First-principles data

At the DFT-PBEsol level, orthorhombic LaIrAl (Pnma) shows a lowest ω_opt(Γ) (< 0 if imaginary) of 60.07 1/cm.
At the PET-OMat-S (machine-learned potential) level, tetragonal Y5Te (P4/mmm) shows a lowest ω_opt(Γ) (< 0 if imaginary) of 48.64 1/cm.
At the EAM (force field) level, rhombohedral PtNi6 (R-3m) shows a lowest ω_opt(Γ) (< 0 if imaginary) of 47.36 1/cm.
According to PET-OMat-S (machine-learned potential), CePdAl3 (I4mm) has a lowest ω_opt(Γ) (< 0 if imaginary) of 83.58 1/cm.
According to PET-OMat-S (machine-learned potential), MoRuAl (I4mm) has a lowest ω_opt(Γ) (< 0 if imaginary) of 235.3 1/cm.
At the DFT-PBEsol level, orthorhombic CuInS2 (Pna21) shows a lowest ω_opt(Γ) (< 0 if imaginary) of 49.38 1/cm.
At the PET-OMAD-S (machine-learned potential) level, trigonal Pb4Cd2Se5Te (P-3m1) shows a lowest ω_opt(Γ) (< 0 if imaginary) of 25.42 1/cm.
At the DFT-PBEsol level, orthorhombic Pt4CuAl3 (Fmmm) (remark: doubtful: it relaxed to a cell whose proportions differ from the given one's by over 8%) shows a lowest ω_opt(Γ) (< 0 if imaginary) of 66.28 1/cm.